Simulation summary

* a-InGaZnO (In:Ga:Zn = 4:1:1), O atom (bonded to 4 In; 3.50 Å from the defect) at interstitial H (charge -1; as a hydroxyl; nearest metals In at 2.6 Å, In at 2.6 Å, Zn at 2.7 Å, In at 2.8 Å and In at 2.8 Å): HSE06 on r2SCAN geometries (remark: such values missed their lab check; a learned potential made the glass; metals trap two of the electrons, and in HSE06 such forms are almost never as stable as charge +1; the sign means little, as η is near 1) quadrupole coupling C_Q of ¹⁷O -2.78 MHz
* a Si dangling bond (backed by two Ge and one Si) with added O near the interface of HfO2/SiO2 on Si0.75Ge0.25(001) strained to Si, 0.6 Å into the Si0.75Ge0.25 from interface 4, the lower (001) face of Si0.75Ge0.25 against SiO2: HSE06 (remark: one site in one model; the site was built around H, so may be tight; a lower structure may be missing; the passivant also bonds to other atoms; not checked against measurements) binding energy (positive if bound) relative to a free O atom (charge -1 before and after) 7.55 eV, binding energy (positive if bound) relative to a free O atom (Fermi level at the VBM of Si0.75Ge0.25) 7.06 eV, binding energy (positive if bound) relative to a free O atom (Fermi level at mid-gap of Si0.75Ge0.25) 7.51 eV, binding energy (positive if bound) relative to a free O atom (Fermi level at the CBM of Si0.75Ge0.25) 7.55 eV
* added Ga atom in a-Si₂N₂O, charge +1, Fermi level at mid-gap, mean over cells' lowest sites: DD-PBE0 on r2SCAN geometries (remark: not checked against measurements; a learned potential made the glass; the guest binds to a flaw of the glass in some cells) solution energy (against a free Ga atom) -1.79 eV
* O vacancy with 2 N in place of 2 O beside it near the interface of amorphous HfO₂ on amorphous In₂O₃, 1.3 Å into the amorphous In2O3 from interface 1: HSE06 (remark: one site in one model; a metastable level; the glass itself may hold the carrier; this method missed its lab check) transition level above valence band of amorphous In2O3 (+1/0) 1.69 eV
* BiScO₃ with the ilmenite structure, stress-free: HSE06 on r2SCAN+rVV10 geometries (remark: not checked against measurements; the ilmenite-type cell's phonons weren't tested) energy relative to the perovskite phase 141.6 meV per formula unit
* Si(100)-(2×1), with one OH and one H on each dimer, and every OH on the same side of the row, band of the symmetric C-H stretch of CH3 bonded to C (3 modes per cell) at the reacting site after the step O-H* + Hf(NEtMe)4 → O-Hf(NEtMe)3* + HNEtMe, 1.2 nm² cell: rev-vdW-DF2 (remark: not checked against measurements; the product may have lower forms) infrared intensity (per cell, field normal to the surface) 15 km/mol
* monoclinic zirconium oxide (space group P2₁/c), chlorine incorporated on the oxygen sublattice (Cl_O), charge 0, spin 1/2, on the O site with 3 Zr at a mean 2.09 Å, about C1 symmetry, nucleus: Zr with 6 O at 2.10 to 2.27 Å and 1 Cl at 2.44 Å, with the most spin: PBEsol on HSE06 geometries (remark: not checked against measurements) quadrupole coupling eQVzz/h of ⁹¹Zr -21.2 MHz
* reaction AlH(Cp)* → Al(Cp)* + H* on Al-terminated Al3Ti(110): RPBE//rev-vdW-DF2 (remark: this method puts whole depositions too far uphill) reaction energy (each species adsorbed separately) -0.05 eV
* a-InGaZnO (In:Ga:Zn = 5:1:3), In atom (bonded to 5 O; 3.61 Å from the defect) at interstitial H (charge -1; as H on metal; nearest metals Zn at 1.7 Å, In at 1.9 Å, In at 2.9 Å, Zn at 3.1 Å and In at 3.5 Å): r2SCAN (remark: not checked against measurements; a learned potential made the glass; usually not the lowest form at this charge; includes a lasting rearrangement of the glass; without the cell's charged background, about 0.2 eV higher per unit of positive charge; with the core hole its sign may differ) initial-state In 1s binding-energy shift (relative to its element's mean in the defect-free film) 0.31 eV, initial-state In 1s binding-energy shift (relative to the same atom without the defect) 0.12 eV
* Ru (space group P63/mmc), solute Si on the (0001) surface, unreconstructed, with the B step (close-packed, with a triangular microfacet), on the vicinal (01-19) surface with terraces 10.5 Å wide on average, between A and B steps in turn, one Si per 8.1 Å of step, with Si in place of a step-edge Ru atom: PBEsol (remark: converged only to about 0.04 eV) change in the work function from the clean surface's 0.01 eV
* reaction Sc(MeCp)3* → Sc(cyclo[C(CH2)CHCHCHCH])(MeCp)2* + H* on Al/Sc-terminated Al3Sc(111): RPBE//rev-vdW-DF2 (remark: this method puts whole depositions too far uphill; a bond is so stretched that an adsorbate may be little more than its pieces) reaction energy (each species adsorbed separately) 0.68 eV
* *C₆H₆ + *O → *cyclo[CCHCHCHCHCH] + *OH on the (110) facet of Mo: r2SCAN+rVV10//rev-vdW-DF2 (remark: the same calculation in rev-vdW-DF2 missed its lab check) activation barrier from the separately adsorbed reactants 1.54 eV
* SiH₂Cl₂* on acac-precovered NiSi(111) (mixed Ni–Si termination, 1.9 acac ligands/nm²), 1.54 nm² cell, acac: acetylacetonate: rev-vdW-DF2 shortest bond from adsorbate Si to surface Ni 2.35 Å, shortest bond from adsorbate Si to surface Si 2.65 Å, shortest bond from adsorbate H to surface Ni 1.53 Å, Cl-Si bond length within the adsorbate 2.12 Å, longest Si-H bond length within the adsorbate 1.79 Å
* elementary step CH₃* + * → CH₂* + H* on Al₃Ta(110) with Al termination: rev-vdW-DF2 C-H distance in the transition state (breaking bond) 1.67 Å, magnitude of the transition state's imaginary frequency (rigid slab) 928 cm-1, net Bader charge on the adsorbate in the transition state -1.60 e, zero-point correction to the forward barrier -0.18 eV
* O on S's site in free-standing monolayer GeS (puckered): r2SCAN+rVV10 (remark: not checked against measurements) formation energy when neutral (from O2 gas and α-S) -1.50 eV
* Sr–Tl pair (neutral atoms, isolated), lowest electronic state found, relative to the separate atoms: scalar-relativistic ωB97M-V (remark: not checked against measurements; lacks spin-orbit coupling, which matters here) interaction energy (1.1 Å apart) 179.5 eV, interaction energy (1.2 Å apart) 120.0 eV, interaction energy (1.3 Å apart) 81.85 eV, interaction energy (1.4 Å apart) 56.74 eV, interaction energy (1.5 Å apart) 39.87 eV, interaction energy (1.6 Å apart) 28.35 eV